First-principles data

* gaseous SiF(NH2)3, name: triaminofluorosilane: ωB97X-D3(BJ) maximum N–Si–N valence angle 123 degrees
* gaseous SiI(NMe2)3⁻, doublet, anion of: tris(dimethylamino)iodosilane: ωB97X-D3(BJ) (remark: the ion is at best metastable) maximum N–Si–N valence angle 108 degrees